DFT results

When Ir3Pt2CoFe2 [#25] ((010) biaxial strain, ε = -3%) is calculated with PBE, the DOS near EF (about ±0.2 eV) is 1.020 states/eV per atom, the spin polarization around the Fermi energy is 5.40 % and the maximum local spin moment is 2.908 μB. When CoMoSi [#216] is calculated with SevenNet-0 (machine-learned potential), the V/N is 14 Å^3/atom. When VIr2RuO8 [#35] (at the lattice parameters of RuIr2NbO8) is calculated with PBE, the nearest-neighbor distance averaged over all atoms is 1.978 Å and the mean V-site bond distance (CN = 6) is 1.966 Å. We ran PBE on Na4K4SiGe3As8 [#5] and found that its V/N is 29 Å^3/atom. We ran LAK on Pb2SrZr3O9 [P4/mmm] (remark: doubtful) and found that its hole eff. mass (directional harmonic avg.) is 1.614 m_0. When Zn2CdMgO4 [#156] ((0001) biaxial strain, ε = +0.75%) is calculated with PBE+D4, the calculated minimum vertical band gap is 0.159 eV. When Ga2ScBN4 [#6] is calculated with PBE, the a is 5.055 Å, the cell length b is 3.166 Å, the c is 5.450 Å, the mass per unit volume is 4.786 g cm⁻³, the nearest-neighbor distance averaged over all atoms is 1.776 Å and the β (conventional cell) is 91.85 deg. When PtSnS4 [#12] is calculated with PBE+D3(BJ), the GH is 26.83 GPa, the Young's modulus (Voigt–Reuss–Hill average) is 66.32 GPa and the Hill-averaged Poisson ratio is 0.236. We ran MACE-MPA-0 (machine-learned potential) on Ti2SnBaO6 [#25] (remark: doubtful: it relaxed to a cell whose proportions differ from the given one's by over 8%) and found that its compression modulus is 55 GPa. We ran PBEsol on TaTiGe2Si2 [#5] and found that its DOS near EF (about ±0.2 eV) is 0.293 states/eV per atom. We ran PET-OMAD-S (machine-learned potential) on Si2CGe [#115] (+2% biaxial strain in (001), no Poisson relaxation) (remark: without LO-TO splitting) and found that its highest optical phonon frequency at Γ is 594 cm-1. When K3Sb2Cl9 [#150] ((0001) biaxial strain, ε = -1.5%) is calculated with r²SCAN, the a is 7.407 Å, the c is 9.311 Å, the mass per unit volume is 2.551 g cm⁻³, the nearest-neighbor distance averaged over all atoms is 2.723 Å, the minimum first-shell distance around K is 3.078 Å and the distance from K to its farthest first-shell neighbor is 3.492 Å.